Simulation summary

Within r2SCAN+rVV10, the band of the bend of SiH bonded to three Si (4 modes per cell) at the reacting site after the step Cl* + H* → HCl(g) (at two bonded surface atoms (Si-Cl and Si-H)) on otherwise H-covered Si(110) (1.3 nm² cell) (remark: the product may have lower forms) is found to have an intensity-weighted mean harmonic frequency of 626 cm⁻¹ and a harmonic frequency ω of the deuterated analog (D for H) of 468 cm⁻¹.